Calculated properties

| Formula | System | Functional | Remark | Shortest interfacial O-Hf bond, adsorbate O to substrate Hf [Å] | r<sub>min</sub>(H···O), hydrogen bond O–H···O with adsorbate as H donor [Å] | Largest change in oxygen-hydrogen bond length on adsorption [Å] |
|---|---|---|---|---|---|---|
| EtOH adsorbed on aminated monoclinic HfO2(001), with 3.8 bridging NH2 and 3.8 bridging OH per nm² | 0.95 intact molecules per nm² | r2SCAN+rVV10 | the surface is metastable, as it has a lower form | 2.37 | 1.83 | 0.028 |